First-principles data

According to r2SCAN+rVV10//rev-vdW-DF2, the reaction N2H4* → 2 NH2* on Mo(110) precovered with 7.1 NH per nm² (1.12 nm² cell) (remark: the same calculation in rev-vdW-DF2 missed its lab check on clean surfaces' barriers; the layer has a lower arrangement that the search missed; the search may have missed a lower arrangement of the layer) has a transition-state energy relative to the adsorbed reactant of 0.37 eV, a reverse activation barrier from the separately adsorbed products of 3.50 eV and a coverage-induced shift of the transition-state energy from its clean-surface value, both relative to the gas phase of 0.79 eV.
At the optB88-vdW//rev-vdW-DF2 level, the reaction CNC(CH2)NC* → CH2CNC* + CN* on Ru(0001) precovered with 7.9 CH per nm² (1.02 nm² cell) (remark: the same calculation in rev-vdW-DF2 missed its lab check on clean surfaces' barriers; the layer rearranges into a lower form than its reference; the layer has a lower arrangement that the search missed; counts from the reactant's rearranged layer) shows a transition-state energy relative to the adsorbed reactant of 1.21 eV and a reverse activation barrier from the separately adsorbed products of 1.08 eV.